First-principles data

At the PBEsol level, a neutral Sn vacancy (site 5 of 9) in Sn9Si (Cm) (30-atom cell, Sn-rich) shows a defect formation energy of 1.58 eV. According to PBEsol, neutral Te_{i} in GeSb2Te4 (GST124) (R-3m, no. 166) (28-atom supercell, referenced to the pure elements) has a defect formation energy of 1.95 eV. According to PBE, neutral V_{Al} (6-fold site) in ordered In0.5Ga0.5AlO3 (Cm, no. 8) (30-atom supercell, referenced to the pure elements) has a defect formation energy of 11.55 eV. According to LDA, neutral V_{O} (site 2 of 3) in MgSn5O6 (Cm, no. 8) (36-atom supercell, referenced to the pure elements) (remark: doubtful: it includes the strain energy of another functional's geometry) has a defect formation energy of 4.57 eV.